Calculated properties

| crystal | space group | method | volume [A^3/atom] |
|---|---|---|---|
| La5C | R-3m | LDA | 29.1 |
| AlAuSe2 | R-3m | PBEsol | 22.6 |